Simulation summary

Q: What does DFT (PBEsol) give for Au4TiCu (C2/m) (2 + 2 superlattice)?
A: The average distance from Ti to its 12 nearest neighbors is 2.830 angstrom.

Task: estimate the GAM result for TaNbS (P4mm) (1 + 1 superlattice).
Answer: electronic DOS in a window of about ±0.4 eV centered on the Fermi energy 0.543 states/eV per atom

Task: estimate the HSE06 hybrid DFT result for Ca4Mg3Cd (Im-3m).
Answer: volume 30.9 A^3/atom

Task: estimate the vdW-DF3-opt1 result for Cs2KCu3AsP (R3m).
Answer: calculated E_gap 1.30 eV

Task: estimate the r2SCAN+D3(BJ) result for HfZrSSe3 (Pm) (remark: doubtful).
Answer: electron effective mass 0.55 mₑ

Q: What does HSE06 hybrid DFT give for YbPtSb (F-43m)?
A: The volume is 24.2 A^3/atom.

Q: What does DFT (PBEsol) give for FePtCo2Mn4Pd4 (P1) (4 + 4 superlattice) (remark: doubtful)?
A: The heat of formation is 0.04 eV/atom.

In the lab, CrB (orthorhombic, Bf type, Cmcm) shows a band gap of 0 eV (metallic, no gap).
Q: What does r2SCAN meta-GGA give for tetragonal CrB (I41/amd)?
A: The calculated E_gap is 0.00 eV.

Task: estimate the HSE06 hybrid DFT result for Pt3Mg2In (P4/mmm).
Answer: volume 16.3 A^3/atom

Q: What does r2SCAN+SOC give for Ba2Au2GaSn (P2_1/c) (2 + 2 superlattice) (remark: doubtful: it includes the strain energy of another functional's geometry)?
A: The heat of formation is -0.69 eV/atom.

Task: estimate the PET-OMat-S (machine-learned potential) result for Zn2SeS (P-4m2) (1 + 1 superlattice).
Answer: volume 21.9 A^3/atom

Task: estimate the HSEsol result for Mg4CoCu3 (P4/mmm).
Answer: calculated E_gap 0.00 eV

Task: estimate the r2SCAN meta-GGA result for Hf4C2TeSe (R3m) (2 + 2 superlattice).
Answer: electronic DOS in a window of about ±0.4 eV centered on the Fermi energy 0.154 states/eV per atom

Task: estimate the r2SCAN meta-GGA result for BaSr3In4As2P2 (Cm) (2 + 2 superlattice).
Answer: volume 31.0 A^3/atom

Task: estimate the PET-OMAD-S (machine-learned potential) result for Mg2YAg (F-43m).
Answer: vL (polycrystal) 4.145 km/s, transverse elastic wave velocity in the polycrystal 2.145 km/s and Debye temperature from elastic constants 256.5 K

Task: estimate the mBEEF result for MnSeS (P3m1) (1 + 1 superlattice) (remark: doubtful: it includes the strain energy of another functional's geometry).
Answer: heat of formation -0.59 eV/atom